compound; symmetry; functional; magnetic moment [μB per atom]
Tl3AsSe3 (thallium arsenic selenide); R3m, rhombohedral; r²SCAN+rVV10; 0.0
RbMnZrF6; F-43m, cubic; r²SCAN+U; 0.0
Rb3NaCoH6; R-3m, rhombohedral; r2SCAN meta-GGA; 0.0
ZnTe (zinc telluride); F-43m, cubic; r²SCANh; 0.0
ScTi2Nb; Fm-3m, cubic; GGA-PBE; 0.0
CoBC4N4; C2/c, monoclinic; GGA-PBEsol; 0.0
BeFeCl4; Cmcm, orthorhombic; r²SCAN+rVV10; 0.0
Fe3GaO6; Pna2_1, orthorhombic; r²SCAN+U; 0.5
Ca2Mg2As2O; I4/mmm, tetragonal; r²SCAN+rVV10; 0.0
CsFe2O4; P-62c, hexagonal; r2SCAN meta-GGA; 0.0
LiCaVO4; I2_12_12_1, orthorhombic; r²SCAN+U; 0.0
KFeS2 (potassium dithioferrate); C2/c, monoclinic; r2SCAN meta-GGA; 0.0
BaAg4TeSe2; R-3m; r²SCAN+rVV10; 0.0
RbKCu2F6; P4/m, tetragonal; r2SCAN meta-GGA; 0.0
Sr2CoO3Cl; P4/nmm, tetragonal; GGA-PBE; 0.0
Tl2Zr(BO3)2; P63; r²SCAN+rVV10; 0.0
CsCd2Se3; C2, monoclinic; r²SCAN+rVV10; 0.0
CaZrO2; P63/mmc; r²SCANh; 0.0
RbGd2F7; P-42_1m, tetragonal; GGA-PBE; 0.0
KLiPbCl6; R3, rhombohedral; r²SCAN+rVV10; 0.0
NaNiGaF6; R3, rhombohedral; r²SCAN+U; 0.0
spinel LiTi2O4; Fd-3m; r²SCAN+U; 0.0
CrO(OH)2; P1, triclinic; r2SCAN meta-GGA; 0.3
Nb4SiB4; Immm, orthorhombic; GGA-PBE; 0.0